When Ca2P2O7·2H2O (P-1) is calculated with r²SCAN, the hole mass (at 15° from the normal to the bc plane) is 5.5 m_e and the hole mass (at 22° from c) is 11 m_e.